First-principles data

β-Ga2O3 (C2/m), Cl on O's site next to Zn on Ga's site, charge +1, spin 1/2, on the Ga site with 4 O at a mean 1.84 Å and the O site with 3 Ga at a mean 1.91 Å, about C1 symmetry
functional: PBEsol on HSE06 geometries
total net spin on chlorine atoms: 0.01 electrons
total net spin on gallium atoms: -0.01 electrons
total net spin on oxygen atoms: 1.00 electrons
total net spin on zinc atoms: 0.01 electrons

monoclinic zirconia (P2$_1$/c, No. 14), tantalum substituting for zirconium neighboring chlorine substituting for oxygen, charge 0, spin 1, on the O site with 3 Zr at a mean 2.09 Å, about C1 symmetry
functional: DD-PBE0 on HSE06 geometries
total net spin on chlorine atoms: 0.06 electrons
total net spin on oxygen atoms: 0.50 electrons
total net spin on tantalum atoms: 1.18 electrons
total net spin on zirconium atoms: 0.27 electrons